First-principles data

| Compound | Theory | Work of separation [J/m²] | Work of adhesion (at most twice the metal's surface energy) [J/m²] | Contact angle [degrees] | Spacing [Å] |
|---|---|---|---|---|---|
| W₂C(101) (ζ-Fe2N structure) covered by Cr(110) | r²SCAN+rVV10 | 4.30 | 4.30 | 68.1 | 1.38 |